Formula  Theory  Remark  ΔE_form [eV atom⁻¹]
amorphous As29S71  r2SCAN+D3  a learned potential made the glass  -0.0185
amorphous As24Ga11.5Se64.5  r2SCAN+D3  a learned potential made the glass  -0.172
non-crystalline strontium silicon aluminum oxide (Sr0.5Si0.26Al0.24O1.38)  r²SCAN  a learned potential made the glass  -3.181
amorphous 36Al2O3-32Y2O3-22.2SiO2-9.8La2O3 (mol%)  r²SCAN  a learned potential made the glass  -3.421
non-crystalline S-Se-Ge-As (29.5 at.% Se, 22 at.% Ge and 19 at.% As, balance S)  r2SCAN+D3  a learned potential made the glass  -0.157
non-crystalline SiON (33.9 at.% Si, 62.8 at.% O and 3.3 at.% N)  r²SCAN  a learned potential made the glass  -2.79
non-crystalline Se-Ge-As (29 at.% Ge and 24 at.% As, balance Se)  r2SCAN+D3  a learned potential made the glass  -0.0828
amorphous Sb14Si14Se72  r2SCAN+D3  a learned potential made the glass  -0.209